{"formula": "CH₃CH₂I(a) → CH₃CHI(a) + H(a) on the Mo(110) surface with a preadsorbed fluorine density of 10.7 atoms/nm²", "case": "supercell area of 1.12 nm²", "xc": "RPBE//rev-vdW-DF2", "remark": "the layer has a lower arrangement that the search missed; the layer rearranges into a higher form than its reference, and a lower one may exist", "activation barrier relative to the adsorbed reactant [eV]": 1.62}
{"formula": "CH₃CH₂I(a) → CH₂CH₂I(a) + H(a) on the Rh(111) surface with a preadsorbed chlorine density of 6.0 atoms/nm²", "case": "supercell area of 1.01 nm²", "xc": "rev-vdW-DF2", "remark": "this method missed its lab check on clean surfaces' barriers", "activation barrier relative to the adsorbed reactant [eV]": 1.15, "Ea,rev (from separately adsorbed products) [eV]": 0.54, "change in transition-state energy from the clean surface, with both energies relative to the gas [eV]": 1.28}
{"formula": "Ru(C₆H₆)(chd)* to Ru(cyclo[CCHCHCHCHCH])(chd)* + H* conversion on the (101̄5) surface of ruthenium precovered with 5.9 NH per nm²", "case": "1.69 nm² cell, chd: 1,3-cyclohexadiene", "xc": "rev-vdW-DF2", "remark": "this method missed its lab check on clean surfaces' barriers; the layer rearranges into a higher form than its reference, and a lower one may exist; the search may have missed a lower arrangement of the layer", "activation barrier relative to the adsorbed reactant [eV]": 0.61, "Ea,app (from the gas-phase reactant) [eV]": -1.47, "change in transition-state energy from the clean surface, with both energies relative to the gas [eV]": 2.37}
{"formula": "reaction SiH2I2* → SiH2I* + I* on Si-terminated CoSi2(111) precovered with 2.7 Me-amd per nm²", "case": "1.49 nm² cell, Me-amd: N,N'-dimethylacetamidinate", "xc": "rev-vdW-DF2", "remark": "this method missed its lab check on clean surfaces' barriers; the layer has a lower arrangement that the search missed; the barrier may be too low, as DFT didn't follow the whole path", "activation barrier relative to the adsorbed reactant [eV]": 0.26, "Ea,app (from the gas-phase reactant) [eV]": -0.46}